{"formula": "AsNbSn", "sg": "P4/nmm, tetragonal", "xc": "DFT (r2SCAN)", "N(E) within ~0.2 eV of EF [states/eV per atom]": 0.346}
{"formula": "Au2CuIn2Ni", "sg": "P3m1, trigonal", "xc": "sX-LDA", "N(E) within ~0.2 eV of EF [states/eV per atom]": 0.234}